| formula | symmetry | system | functional | remark | result |
|---|---|---|---|---|---|
| gaseous RhMeF | - | name: fluoro(methyl)rhodium | ωB97M-V//ωB97X-D3(BJ) | not checked against measurements | ionisation energy (vertical) 9.07 eV; first adiabatic ionization energy 8.95 eV; vertical EA 1.30 eV; EA (adiabatic) 2.02 eV; vertical photodetachment energy of the anion 2.39 eV |
| Si(OSiH3)3-H + HF2⁻ (Si-H cleavage in water, Si native oxide cluster model) | - | microsolvated by 3 extra waters, 1 mol/L etchant, associative route | ωB97M-V/SMD//B3LYP-D4 | this method missed its lab check | free energy of the pre-reaction complex with respect to the isolated reactants at 25 °C 37.2 kJ/mol; Gibbs energy of the first transition state relative to the separated reactants (Si-F forms and Si-O forms, 25 °C) 77.9 kJ/mol; ΔG(INT1, adduct) at 25 °C relative to separated reactants 67.2 kJ/mol; relative free energy at 25 °C of the adduct formed as the second intermediate, with the sum of the isolated reactants set to zero 35.1 kJ/mol; Gibbs energy of the third transition state relative to the separated reactants (Si-H breaks and H transfer, 25 °C) 78.2 kJ/mol; relative free energy of the product complex (PC) at 25 °C, with the sum of the isolated reactants set to zero -85.6 kJ/mol |
| gaseous [Al(OiPr)3]2 | - | - | PBE0-D3(BJ) | - | shortest Al-O distance, centre to ligand 1.699 Å; largest Al-O separation between central Al and a ligand O 1.829 Å; IAO charge on the central Al 1.35 e; atoms-in-molecules (AIM) charge of the central Al atom 2.55 e; distance between the two central atoms 2.767 Å |
| the gas-phase dissociation 4-ClC6H4NH2⁺ → C6H6N (SMILES Nc1cc[c]cc1) + Cl⁺ | - | parent molecule: 4-chloroaniline | ωB97M-V//ωB97X-D3(BJ) | not checked against measurements | energy of dissociation at 0 K 9.66 eV |
| monoclinic HfO2 | P21/c | interstitial B, net spin 1 μB at charge -2 and 0 μB at charge -3, in a metastable form at charge -2 | r2SCAN | one charge is never the lowest (negative U); such energies were too low in their lab check | vertical optical transition energy for electron ionization at q = -3 1.70 eV |
| AlFe | No. 221 | cleavage fracture on (100) planes, cleaved between atomic layers 1.42 Å apart, one surface Fe-terminated and the other Al-terminated | r2SCAN | a lower, probably false magnetic state was set aside | decohesion stress at 1.05 Å opening without atomic relaxation 32.5 GPa; decohesion stress at 1.4 Å opening without atomic relaxation 23.7 GPa; decohesion stress at 1.9 Å opening without atomic relaxation 14.3 GPa; decohesion stress at 2.6 Å opening without atomic relaxation 6.40 GPa; decohesion stress at 3.6 Å opening without atomic relaxation 1.71 GPa |
| reaction Ir(acac)(CO)2(g) + 3 NH3(g) → Ir(s) + 3 HCN(g) + 4 CO(g) + 13/2 H2(g) | - | acac: acetylacetonate | r²SCAN+rVV10//rev-vdW-DF2 | this method missed its lab check, putting depositions too far uphill | E_elec(products) − E_elec(reactants) 12.04 eV; reaction free energy ΔG(T = 200 °C, p_i = 1 bar for each gas) 4.06 eV; reaction free energy ΔG(T = 300 °C, p_i = 1 bar for each gas) 2.76 eV; reaction free energy ΔG(T = 400 °C, p_i = 1 bar for each gas) 1.45 eV |
| beta-Si3N4 | P63/m | Mg on Si's site next to interstitial O, in its lowest form at each charge | HSE06 | the supercell may bias an open shell's anisotropy; not checked against measurements | minimum eigenvalue of the elastic dipole tensor P(q = -1), electron chemical potential at the VBM (positive for a defect that expands the host) 15.7 eV; P_2 (principal elastic dipole components ordered P_1 ≤ P_2 ≤ P_3, positive = expansive), q = -1, E_F = E_VBM 19.7 eV; elastic dipole tensor, max. principal value (q = -1, E_F at VBM, > 0 for expansion) 24.1 eV |
| gas-phase reaction Ta(NtBu)I3 → Ta(NtBu)I2 + I | - | - | ωB97M-V//PBE0-D3(BJ) | - | ΔH_diss(298 K) of the bond 314.9 kJ/mol; Gibbs free energy of reaction at 298 K and 1 bar 267 kJ/mol; Gibbs free energy of reaction at 500 K and 1 bar 233 kJ/mol; Gibbs free energy of reaction at 700 K and 1 bar 199 kJ/mol |
| unpassivated Pt(111) surface | - | reaction Hf(NMe2)4 → Hf(NMe2)3* + NMe2* (dissociative adsorption), surface supercell of 1.07 nm² | RPBE//r²SCAN+rVV10 | r2SCAN+rVV10 missed its lab check on barriers; a higher saddle may lie on the way; crowded by its periodic images; its electronic state is in doubt; the saddle covers only a later part of the step | transition-state energy relative to the adsorbed state 1.11 eV; apparent barrier referenced to separated reactants 0.91 eV; reverse barrier height E_b,rev 0.08 eV |
| NaTaO3 crystallized in a perovskite lattice | - | (001) film, biaxial ε_∥ = -1%, SG Pnma, pc axes a ≤ b | LDA | not checked against measurements | lattice parameter along the a axis 3.808 Å; b 3.808 Å; lattice constant c 3.872 Å; V/Z 56.15 Å^3; average inter-octahedral bond angle at the shared anions 153.9 degrees |
| bare C54-phase TiSi2(001) | - | reaction Hf(NMe2)4 → C8H23HfN4* + H* (by C-H scission; Hf(NMe2)4 = tetrakis(dimethylamido)hafnium) at a full inhibitor layer of 3-hexyne (bound by hexyne → C6H9* + H*; 2.6 per nm²), 10 Pa gas pressure, 1.57 nm² cell | transition-state theory on optB88-vdW//r²SCAN+rVV10 | not checked against measurements; a product has no bond to the surface, and might desorb; the slab has a lower form; with estimated vibrations | base-10 logarithm of the reverse rate coefficient in s⁻¹ at 250 °C 8.8 |
| loss of one H atom from adsorbed Hf(NH)I to the Hf/N-terminated HfN(100) surface, leaving HfNI* and H* | - | - | r²SCAN+rVV10//rev-vdW-DF2 | the same calculation in rev-vdW-DF2 missed its lab check; the program warned about an electronic state; the barrier may be too low, as DFT didn't follow the whole path | reaction barrier measured from the adsorbed reactant 1.08 eV |
| uncovered (0001) face of ruthenium | - | N atom (bonded to 2 C and Si, and to Ru of the surface) of intact adsorbed SiMe3(NEt2), adsorbate coverage of 0.99 per nm² | RPBE ΔSCF on r²SCAN+rVV10 geometries | not checked against measurements | core-level N 1s binding-energy shift (relative to N bonded to 2 C and Si in gaseous SiMe3(NEt2), after adding the adsorbate-free surface's work function) 0.59 eV |
| amorphous InGaZnO4 | - | O atom (bonded to 3 In, 1 Ga and 1 Zn; to 2 In, 1 Ga and 1 Zn without the defect; 3.92 Å from the defect) at interstitial H (charge -1; as a hydroxyl; nearest metals Zn at 2.6 Å, Ga at 2.7 Å, In at 2.7 Å, Zn at 2.8 Å and Ga at 2.8 Å) | r2SCAN | not checked against measurements; a learned potential made the glass; metals trap two of the electrons, and in HSE06 such forms are almost never as stable as charge +1; without the cell's charged background, about 0.2 eV higher per unit of positive charge; with the core hole its sign may differ | O 1s XPS binding energy shift (initial-state approximation) referenced to the mean of all O sites in the defect-free film 0.05 eV; O 1s binding energy shift without final-state effects, relative to the same atom in the absence of the defect 0.13 eV |
| S at the Σ5 [001] symmetric tilt grain boundary with (210) boundary plane in fcc Rh | - | solute coverage 1.24 atoms/nm² | r2SCAN | this method missed its lab check | energy change on moving the solute from its most stable bulk Rh site to the most stable segregation site (negative if bound) -1.81 eV |